AlClI<sub>3</sub>* → AlClI<sub>2</sub>* + I* on Al/Sc-terminated Al<sub>3</sub>Sc(111) by optB88-vdW//rev-vdW-DF2 (remark: the same calculation in rev-vdW-DF2 missed its lab check; further bonds break past the saddle) → forward barrier E<sub>a</sub>,fwd, referenced to the adsorbed reactant 0.25 eV
AlH(CH<sub>3</sub>)F* → AlH(CH<sub>3</sub>)* + F* on Al/Ir-terminated IrAl(110) by RPBE//rev-vdW-DF2 (remark: a bond is so stretched that an adsorbate may be little more than its pieces; the saddle has no imaginary mode on a rigid slab) → forward barrier E<sub>a</sub>,fwd, referenced to the adsorbed reactant 1.14 eV